Calculated properties

Compound & Space group & Functional & Remark & Result \\
\hline
Mn3ZnF8 & C222 & r2SCAN+U & - & mean Bader basin volume (Zn) 8.9 Å³; mean Bader basin volume (Mn) 10.7 Å³; mean Bader basin volume (F) 16.1 Å³ \\
Ba3Si2N4 & Imma & r2SCAN & - & interband ε2 (3 eV) 2.9; interband ε2 (5 eV) 3.6 \\
Pd6BiSb2 & P-62m & r2SCAN & - & electrons per atom (filled shells, Sb 5s) 1.6; band centre from the Fermi level (filled shells, Sb 5s) -10.21 eV; electrons per atom (filled shells, Sb 5p) 3.2; band centre from the Fermi level (filled shells, Sb 5p) -4.56 eV \\
Co4Al5Si & C2/m & r2SCAN & metallic, and in good metals electrons carry most of the heat & bulk over shear modulus 1.78; longitudinal sound speed 7.44 km/s; transverse sound speed 4.22 km/s; mean sound speed 4.69 km/s; Debye temperature 594 K; minimum lattice thermal conductivity 1.6 W/(m K) \\